PuB12 in Fm-3m by DFT (PBEsol) → formation energy -0.29 eV/atom
ordered Sr0.5Ca0.5AuZn in #164 by BEEF-vdW (remark: doubtful: it includes the strain energy of another functional's geometry) → formation energy -0.58 eV/atom